Q: What does r2SCAN on r2SCAN+rVV10 geometries give for a W atom (bonded to 6 F, and to O of the surface) of intact adsorbed WF6 on Ir(111)-(2×2)-O (θ = 1/4, fcc sites) (θ = 0.98 nm⁻²) (remark: partly dissociated, with a bond stretched by over 18%; a bond of the surface opens)?
A: The Bader charge of W (ground state) is 3.28 e, the Bader charge of W (with the core hole, counting its charge) is 3.02 e and the adsorbate's gain of Bader electrons with the core hole (which overstates the charge transfer) is 0.95.

Q: What does rev-vdW-DF2//r2SCAN+rVV10 give for the reaction HfCp2Me2 → Hf(C5H5)2Me* + Me* (HfCp2Me2 = bis(cyclopentadienyl)dimethylhafnium) on amorphous Al$_2$O$_3$ with 7.2 OH per 100 Å² of surface (slab cell with a surface area of 1.11 nm²) (remark: r2SCAN+rVV10 missed its lab check on barriers; includes a surface proton's move; one patch of a glass that a learned potential made; other bonds change too; the slab has a lower form)?
A: The activation barrier (from the adsorbed state) is 1.21 eV.